Simulation summary

## O-covered Mo(110) (0.50 ML, threefold sites, 2×1), C atom (bonded to 3 H and Ga, and to Mo of the surface) of intact adsorbed GaMe3, coverage = 0.89/nm2
RPBE ΔSCF on r2SCAN+rVV10 geometries results
remark: its lab check passed, but had no case like this; at best metastable, as a reacted form is lower
core-level C 1s binding energy (from the Fermi level, calibrated to one measured line): 283.39 eV

## reconstructed hydroxylated hexagonal La$_2$O$_3$(0001) (OH-terminated) with 10.0 OH/nm² replaced by Br, 1.20 nm² surface cell
RPBE//r2SCAN+rVV10 results
remark: a rebuilt layer, which a real surface needn't reach
shift of the vacuum level from the unmodified surface (against the potential deep in the slab): 2.27 eV

## free-standing (001) slab of polar orthorhombic (Pca21) Hf$_{0.5}$Zr$_{0.5}$O$_2$ with 6 cation layers, P along c, Hf and Zr ordered on alternate planes, 1×2 in-plane supercell, transfer of 1 O²⁻ per 53 Å² from the negative side to the positive side
r2SCAN+rVV10 results
remark: not checked against measurements; it may have no barrier to the lower form; rough, as the bare film leaves this phase; only metastable
energy change from the bare film (per pair of charges put on the faces, negative if favorable): 1.977 eV

## an adlayer of CH3C on Al-terminated Al3Ta(110), 1.4 nm² cell
optB88-vdW//rev-vdW-DF2 results
remark: not checked against measurements; lies above a mixture of thinner and denser layers in rev-vdW-DF2
mean formation energy per adsorbate (5.0 per nm², against CH4(g) and H2(g)): 2.14 eV

## O vacancy holding one H in amorphous Ga-Zn oxide (Ga:Zn = 1:5), avg. over sites
HISS + transition-state theory with r2SCAN prefactors results
remark: a learned potential made the glass; not checked against measurements
log10 of the lowest-barrier hop's rate per second (charge +1, from H on metal to a hydroxyl, at 100 °C): -7.3
log10 of the lowest-barrier hop's rate per second (charge +1, from H on metal to a hydroxyl, at 250 °C): -1.5
log10 of the lowest-barrier hop's rate per second (charge +1, from H on metal to a hydroxyl, at 400 °C): 1.8

## single gas-phase pair of neutral Sc and Tc atoms, lowest electronic state found, relative to the separated-atom limit
scalar-relativistic LDA results
remark: not checked against measurements
interaction energy (2 Å apart): -5.337 eV

## Cd on Sn's site in free-standing monolayer 1T-SnS2
dielectric-dependent range-separated hybrid r2SCAN results
remark: one charge is never the lowest in HSE06 (negative U); such values missed their lab check
transition level above valence band (0/-1): 2.15 eV
transition level below conduction band (0/-1): 1.43 eV
transition level relative to the vacuum level (0/-1): -5.87 eV
transition level above valence band (-1/-2): 2.36 eV
transition level below conduction band (-1/-2): 1.23 eV
transition level relative to the vacuum level (-1/-2): -5.67 eV

## amorphous In-Zn mixed oxide with a molar In-to-Zn ratio of 1:2, 13 O atoms (those within 4 Å of the defect) at interstitial H (charge -1; as H on metal; nearest metals In at 1.9 Å, In at 1.9 Å, In at 3.1 Å, Zn at 3.1 Å and Zn at 3.2 Å)
DFT-r2SCAN results
remark: not checked against measurements; a learned potential made the glass; usually not the lowest form at this charge; without the cell's charged background, about 0.2 eV higher per unit of positive charge
mean initial-state O 1s binding-energy shift (relative to the same atoms without the defect): -0.10 eV

## (2×2)-O/Ru(0001) (0.25 ML, hcp hollow), Al atom (bonded to 2 C, and to O and Ru of the surface) of intact adsorbed AlHMe2, coverage = 0.99/nm2
PBEsol ΔSCF on r2SCAN+rVV10 geometries results
remark: not checked against measurements; partly dissociated, with a bond stretched by over 18%; at best metastable, as a reacted form is lower
core-level Al 2p3/2 binding-energy shift (relative to Al bonded to H and 2 C in gaseous AlHMe2, after adding the adsorbate-free surface's work function): -1.93 eV

## gas-phase reaction SbBr3 + H2O → SbBr2(OH) + HBr
ωB97M-V//PBE0-D3(BJ) results
remark: not checked against measurements; the saddle lies below the separated products; the barrier from the reactants' complex may be much higher
activation enthalpy at 298 K (one step, from separated reactants): 47.8 kJ/mol
Gibbs energy of activation at 298 K and 1 bar (one step, from separated reactants): 89 kJ/mol
Gibbs energy of activation at 500 K and 1 bar (one step, from separated reactants): 119 kJ/mol
Gibbs energy of activation at 700 K and 1 bar (one step, from separated reactants): 148 kJ/mol

## an isolated pair of neutral Ir and Hg atoms, lowest electronic state found, relative to the separate atoms
scalar-relativistic r2SCAN results
remark: not checked against measurements; lacks spin-orbit coupling, which matters here
interaction energy (1.2 Å apart): 143.3 eV
interaction energy (1.3 Å apart): 93.18 eV
interaction energy (1.4 Å apart): 60.58 eV
interaction energy (1.5 Å apart): 39.37 eV
interaction energy (1.6 Å apart): 25.52 eV
interaction energy (1.8 Å apart): 10.17 eV

## clean AlN(10$\bar{1}$0), surface Al atom (bonded to 3 N, and to O of the adsorbate; level with the adsorbate-free surface's top heavy atom) beside intact adsorbed CO2, coverage = 1.08/nm2
PBEsol ΔSCF on r2SCAN+rVV10 geometries results
remark: its lab check passed, but had no case like this
core-level Al 2p3/2 binding-energy shift (relative to the substrate's own line): 1.51 eV

## hydroxylated α-Al$_2$O$_3$(0001) slab carrying 15.3 bridging OH groups per square nanometer of surface, Br atom (bonded to Hf; accepting 2 H bonds from O; one of 4 alike) of intact adsorbed HfBr4, coverage = 0.73/nm2
PBEsol ΔSCF on r2SCAN+rVV10 geometries results
remark: its lab check passed, but had no case like this
core-level Br 3d5/2 binding energy (from the vacuum level of the adsorbate-free surface, calibrated to one measured line): 72.49 eV

## 2H-MoTe$_2$ (space group P63/mmc) with Ta replacing 3.12% of the Mo atoms (4.1×10²⁰ cm⁻³), ordered uncharged dopants in a bulk layered crystal, r2SCAN+rVV10-optimized lattice of the undoped material, spin-orbit effects ignored
LAK on r2SCAN+rVV10 geometries results
remark: not checked against measurements
band velocity relative to the undoped band's (corrected for the array's band folding, at the Fermi surface): 1.01
spectral weight kept by the unfolded band (at the Fermi surface): 72 %
share of the band on Ta (at the Fermi surface): 4.7 %
share of the band on the replaced atom before doping (at the Fermi surface): 2.4 %

## gaseous MoCl(OEt), name: chloro(ethoxo)molybdenum
binary-encounter-Bethe (BEB) theory on Hartree-Fock orbitals with an ωB97M-V threshold results
remark: not checked against measurements; Hartree-Fock's electronic state may differ from DFT's
total electron-impact ionization cross section at 50 eV: 13.7 Å²
total electron-impact ionization cross section at 70 eV: 14.6 Å²
total electron-impact ionization cross section at 100 eV: 14.4 Å²
total electron-impact ionization cross section at 200 eV: 11.6 Å²
total electron-impact ionization cross section at 500 eV: 6.87 Å²
total electron-impact ionization cross section at 1000 eV: 4.18 Å²

## (0001) LaF$_3$, ligand transfer F* + Al(CH3)3 → CH3* + AlF(CH3)2, which hands CH3 to a top La atom (originally bonded to 9 F), 1.33 nm² surface cell
RPBE//r2SCAN+rVV10 results
remark: not checked against measurements
adsorption energy before reaction (negative if bound): -0.20 eV
reaction energy (from the separated reactants to the adsorbed products, before desorption): 0.84 eV

## amorphous phase of In-Ga-Zn-O with 4:1:1 cation stoichiometry, O atom (bonded to 3 In and 1 Ga; to 2 In, 1 Ga and 1 Zn without the defect; 3.82 Å from the defect) at an O vacancy (charge 0; the missing O was bonded to 2 In and 1 Ga; nearest metals In at 1.6 Å, In at 1.8 Å, Ga at 2.8 Å, In at 3.2 Å and In at 3.9 Å)
DFT-r2SCAN results
remark: such values missed their lab check; a learned potential made the glass; includes a lasting rearrangement of the glass
quadrupole coupling C_Q of ¹⁷O: 2.52 MHz
field-gradient asymmetry η: 0.27

## wurtzite AlN co-doped with Ca (16.7% of cation sites) and Si (16.7% of cation sites), (0001) film, +2% biaxial strain, one Al$_{32}$Ca$_8$Si$_8$N$_{48}$ SQS
DFT (LDA) results
remark: not checked against measurements
static permittivity perpendicular to c (at fixed strain): 10.00
static permittivity along c (at fixed strain): 11.16

## dissociation of CHBr into CBr and H in the gas phase
B2GP-PLYP-D3(BJ)//ωB97X-D3(BJ) results
remark: not checked against measurements; a ground state's spin is unsure
bond dissociation energy at 0 K: 3.32 eV

## hydroxylated monoclinic HfO$_2$ (001) surface with 7.6 bridging OH/nm², after uptake of 3.8 HCl/nm², 1.05 nm² surface cell
r2SCAN+rVV10 results
remark: from a provisional projection
mean H-O ICOHP (added H bonded to 1 O): -9.10 eV
mean H-O bond order ICOBI (added H bonded to 1 O): 0.75

## amorphous WO$_3$ slab model of tungsten native oxide with 4.1 OH/nm² relative to an amorphous SiO$_2$ slab with 4.1 OH/nm², initial uptake of dichlorobis(cyclopentadienyl)hafnium with no inhibitor, P$_{prec}$ = 10 Pa
transition-state theory on rev-vdW-DF2//r2SCAN+rVV10 (no better than guessing on published processes) results
remark: this method missed its lab check on sticking probabilities; first steps on ideal surfaces, not a film's selectivity; one patch of a glass that a learned potential made; the limits are for a further step that takes 1 s or no time; the reference surface relaxed to a lower form; the slab has a lower form; this approach missed its lab check on selectivity; uptake on SiO2 may be too low; uptake on oxidised W may be too low
lower limit of log10 of the uptake rate on oxidised W over that on SiO2 (150 °C): 1.0
lower limit of log10 of the uptake rate on oxidised W over that on SiO2 (250 °C): 0.9
lower limit of log10 of the uptake rate on oxidised W over that on SiO2 (350 °C): 0.9
upper limit of log10 of the uptake rate on oxidised W over that on SiO2 (150 °C): 3.4
upper limit of log10 of the uptake rate on oxidised W over that on SiO2 (250 °C): 3.1
upper limit of log10 of the uptake rate on oxidised W over that on SiO2 (350 °C): 2.8

## amorphous phase of In-Ga-Zn-O with 10:1:1 cation stoichiometry, In atom (bonded to 5 O at 2.06 to 2.13 Å), quenched structure 1, no defects
DFT-r2SCAN results
remark: such values missed their lab check, which had only other elements; a learned potential made the glass
quadrupole coupling C_Q of ¹¹⁵In: 253 MHz
field-gradient asymmetry η: 0.28

## amorphous SiO2 on amorphous InGaZnO4 (model 2), O atom (bonded to 1 H at 0.98 Å and 1 Si at 1.66 Å with an angle of 114°; bonded to the added H; 0.5 Å into the amorphous InGaZnO4 from the interface) at an O vacancy with added H (charge +3; 0.4 Å into the amorphous InGaZnO4 from the interface) in a stack
DFT-HSE06 results
remark: one small model of the interface; includes a wider rearrangement of the stack; atoms move off their sites; the passivant doesn't stay bonded at the defect
intrinsic-atomic-orbital (IAO) charge of O (ground state): -0.80 e

## NH$_3$ on H-terminated 4H-SiC(000$\bar{1}$), all top-layer C dangling bonds capped by H, 1.02 intact molecules per nm²
r2SCAN+rVV10 results
remark: not checked against measurements
adsorption energy (negative if bound): -0.14 eV

## amorphous In-Ga-Zn oxide (In:Ga:Zn = 5:1:3), In atom (bonded to 6 O; to 5 O without the defect; 2.69 Å from the defect) at interstitial H (charge +1; as a hydroxyl; nearest metals Zn at 2.3 Å, In at 2.6 Å, In at 2.7 Å, In at 2.8 Å and In at 2.9 Å)
DFT-r2SCAN results
remark: not checked against measurements; a learned potential made the glass; without the cell's charged background, about 0.2 eV higher per unit of positive charge; with the core hole its sign may differ
initial-state In 1s binding-energy shift (relative to its element's mean in the defect-free film): 0.11 eV
initial-state In 1s binding-energy shift (relative to the same atom without the defect): -0.05 eV

## cyclo[CH(SiI)CHCHCHCH] adsorbed on Ru/Si-terminated CsCl-type RuSi(110)
rev-vdW-DF2 results
net Bader charge on the adsorbate: -0.05 e
work function change on adsorption (one adsorbate per 0.97 nm²): -0.44 eV
highest harmonic wavenumber of the adsorbate: 3101 cm-1

## gas-phase reaction CF3C(O)CCOH → CF3C(O)CCO + H
a collision-limit estimate on CCSD(T)//PBE0-D3(BJ) with Lindemann falloff results
remark: not checked against measurements
log10 of an upper bound on the rate constant in s⁻¹ (300 °C, in 100 Pa of N2): -10.5

## InGaZnO4 (P2/m), Hf on In's site next to a vacancy of O, with its cations ordered, on the In site with 6 O neighbours at a mean 2.19 Å and the O site with 1 Ga + 3 In neighbours at a mean 2.15 Å, net spin 0 μB at charge +3 and 1 μB at charge +2
HISS results
remark: one charge is never the lowest (negative U); the pair isn't bound at some charges; such values missed their lab check
relaxation energy (charge +3, from the geometry of charge +2): 1.25 eV
Huang Rhys factor (charge +3, from the geometry of charge +2): 50
effective phonon energy (charge +3, along the +3/+2 configuration coordinate): 21 meV
effective phonon energy (charge +2, along the +3/+2 configuration coordinate): 20 meV
emission width at 0 K (hole capture at charge +2): 0.48 eV

## surface reaction SiHCH$_3$(a) → CH$_3$(a) + SiH(a) over Ni-terminated Ni$_2$Si(100) (δ phase, axes b < a < c)
harmonic transition-state theory on rev-vdW-DF2 results
remark: this method missed its lab check on barriers
log10 of the forward rate constant in s⁻¹ (200 °C): 2.5
log10 of the forward rate constant in s⁻¹ (300 °C): 4.3
log10 of the forward rate constant in s⁻¹ (400 °C): 5.5
log10 of the backward rate constant in s⁻¹ (300 °C, per site at unit coverages): 8.9

## gaseous ScCl3(NH3), name: amminetrichloroscandium
binary-encounter-Bethe (BEB) theory on Hartree-Fock orbitals with an ωB97M-V threshold results
remark: not checked against measurements; Hartree-Fock's electronic state may differ from DFT's
electron-impact ionization rate coefficient (Maxwellian electrons, kT = 2 eV): 2.6e-16 m³/s
electron-impact ionization rate coefficient (Maxwellian electrons, kT = 3 eV): 2.7e-15 m³/s
electron-impact ionization rate coefficient (Maxwellian electrons, kT = 5 eV): 2e-14 m³/s
electron-impact ionization rate coefficient (Maxwellian electrons, kT = 10 eV): 1.1e-13 m³/s

## N on an outer site of S in free-standing monolayer TiS3
dielectric-dependent range-separated hybrid r2SCAN results
highest stable charge: 0.00 e
lowest stable charge: -1 e

## interstitial F in amorphous In-Ga-Zn-O with an In:Ga:Zn atomic ratio of 1:3:2, mean over 3 sites with 1 In + 1 Ga around the defect's anion, Fermi level at the conduction band minimum, against ½F2
DFT-HSE06 results
remark: a learned potential made the glass; not checked against measurements
formation energy (charge -1): -3.32 eV